First-principles data

HSE06 predicts that Cu8LiZn5 in C2/m (remark: doubtful: it includes the strain energy of another functional's geometry) has an energy of formation of -0.09 eV/atom.
PBEsol gives AuCu8 in I4/mmm an energy of formation of -0.01 eV/atom.